4H-SiC (space group P63mc), vanadium (V, which isn't a vacancy) on Si's site next to interstitial H, 4H polytype, charge +1, spin 1/2, on the quasi-cubic site of Si, about C1 symmetry, nucleus: C with 4 Si at 1.85 to 1.89 Å, 3.95 Å from the atom with the most spin
functional: DD-PBE0 on HSE06 geometries
isotropic ¹³C hyperfine coupling a: 9.21 MHz
axial ¹³C hyperfine coupling b (A∥ = a + 2b): 1.27 MHz
net spin on the atom (in its Voronoi cell): 0.010 electrons

C (space group Fd-3m), B on C's site next to Sn on C's site, charge 0, spin 1/2, about C3v symmetry, nucleus: C with 4 C at 1.52 to 1.55 Å, 2.21 Å from the atom with the most spin, mean of 3 alike
functional: DD-PBE0 on HSE06 geometries
isotropic ¹³C hyperfine coupling a: 36.0 MHz
axial ¹³C hyperfine coupling b (A∥ = a + 2b): 5.32 MHz
net spin on the atom (in its Voronoi cell): 0.043 electrons